PBE gives Pb2SnTiO6 (P4mm) a calculated energy band gap of 2.06 eV. r2SCAN predicts that SnCu2O4 (I-42m, #121) has a calculated energy band gap of 0.00 eV. HSE06@PBE predicts that kieserite-type MgH2SeO5 (+3% uniaxial strain along [010]) has a calculated energy band gap of 5.39 eV. HSE06 predicts that AlInCu2O4 (P-3m1, #164) has a calculated energy band gap of 2.17 eV.